First-principles data

Crystal  Space group  Case  Functional  Remark  Result
Ag$_8$V  I4/mmm, #139  spin-restricted  DFT-LDA  -  electronic density of states near the Fermi level (within about 0.4 eV) 0.947 states/eV per atom
Fe$_2$Mn  Cmcm, #63  -  DFT-LDA  doubtful: it includes the strain energy of another functional's geometry  formation energy from the elements -0.17 eV/atom
Y$_8$Te$_3$  C2/m, #12  biaxial ε$_∥$ = -1%, (100) plane  DFT (PBEsol)  -  volume per atom 28.3 Å^3/atom
lacunar spinel GaNb$_4$S$_8$  -  -  DFT (PBEsol)  -  electronic density of states near the Fermi level (within about 0.4 eV) 0.491 states/eV per atom
Hg2InAlCl4  Cm  -  PET-OMat-S (machine-learned potential)  doubtful: it relaxed to a cell whose proportions differ from the given one's by over 8%  K$_0$ 4 GPa
C$_{12}$H$_{10}$Cl$_2$HgN$_2$O$_4$  P$\bar{1}$, #2  under 1 GPa  HSE06+D3  -  m$_e$* 4.68 m_e
Ga$_4$Co$_5$Fe  P4/mmm, #123  biaxial ε$_∥$ = +1.6%, (100) plane  DFT (PBEsol)  doubtful  strain energy E$_s$ 3.851 meV per atom
Al$_2$Ru  I4/mmm, #139  (100)-plane biaxial strain: +1.5%, cell clamped out of plane  hybrid DFT (HSE06)  -  strain energy E$_s$ 7.684 meV per atom; mean biaxial stress (tension positive) 6.126 GPa